crystal & case & theory & remark & result \\
\hline
uncovered (110) face of molybdenum & band of the C-H stretch of CH3 bonded to N (the higher in wavenumber of 2 such; 2 modes per cell) at the reacting site after the step SiMe3(NMe2) → SiMe3* + NMe2*, in-plane cell area of 1.1 nm² & r²SCAN+rVV10 & such values missed their lab check in r2SCAN+rVV10; the product may have lower forms & harmonic wavenumber (intensity-weighted mean) 2967 cm-1; anharmonic wavenumber (Morse estimate) 2822 cm-1; harmonic wavenumber with D in place of H 2183 cm-1 \\
α-cristobalite SiO2(101) with 4.9 single silanols per nm² & band of the bend of OH bonded to Si (the higher in wavenumber of 2 such; one mode per cell) at the reacting site after the step O-H* + Hf(OMe)4 → O-Hf(OMe)3* + MeOH, 1.6 nm² cell & DFT (PBEsol) & such values missed their lab check in r2SCAN+rVV10; the product may have lower forms & harmonic wavenumber 1086 cm-1 \\
a-InGaZnO$_4$ surface at a coverage of 6.9 OH/nm² & band of the bend of OH bonded to Ga and In (mixed with the Hf-O stretch of OH bonded to Hf and In; the lower in wavenumber of 2 such; one mode per cell) at the reacting site before the step O-H* + O-HfCl3* → (O)2HfCl2* + HCl (earlier: HfCl4 binds at O-H and loses Cl as HCl), in-plane cell area of 1.2 nm² & DFT (PBEsol) & such values missed their lab check in r2SCAN+rVV10; one small patch, and a learned potential made the glass & harmonic wavenumber 574 cm-1 \\
m-HfO$_2$($\bar{1}$11) surface without adsorbates & band of the rock of CH3 bonded to N (mixed with the antisymmetric N-C stretch of CH3 bonded to N; the lower in wavenumber of 2 such; 3 modes per cell) at the reacting site after the step SiMe3(NMe2) → SiMe3* + NMe2*, in-plane cell area of 1.3 nm² & rev-vdW-DF2 & such values missed their lab check in r2SCAN+rVV10; the product may have lower forms & harmonic wavenumber (intensity-weighted mean) 1091 cm-1 \\